{"formula": "Ga₂CuO₄", "sg": "#51", "xc": "r2SCAN+U", "remark": "with a gain too small to trust", "twist rate of the spin spiral [° per nm]": 146, "real-space periodicity of the spiral magnetic order [Å]": 25, "deviation from collinearity of the nearest mutually rotated spins in the spin spiral [°]": 42}
{"formula": "Pt₂FeRe", "sg": "#139", "xc": "r2SCAN", "twist rate of the spin spiral [° per nm]": 284, "real-space periodicity of the spiral magnetic order [Å]": 13, "deviation from collinearity of the nearest mutually rotated spins in the spin spiral [°]": 72}
{"formula": "Al₂CoMn", "sg": "#63", "xc": "r2SCAN", "twist rate of the spin spiral [° per nm]": 479, "real-space periodicity of the spiral magnetic order [Å]": 8, "deviation from collinearity of the nearest mutually rotated spins in the spin spiral [°]": 66}
{"formula": "WMn₃O₆", "sg": "#146", "xc": "r2SCAN+U", "remark": "with a gain too small to trust", "twist rate of the spin spiral [° per nm]": 198, "real-space periodicity of the spiral magnetic order [Å]": 18, "deviation from collinearity of the nearest mutually rotated spins in the spin spiral [°]": 76}
{"formula": "Ru₂Sr₄TeO₁₂", "sg": "#12", "xc": "r2SCAN", "remark": "with a gain too small to trust", "twist rate of the spin spiral [° per nm]": 184, "real-space periodicity of the spiral magnetic order [Å]": 20, "deviation from collinearity of the nearest mutually rotated spins in the spin spiral [°]": 23}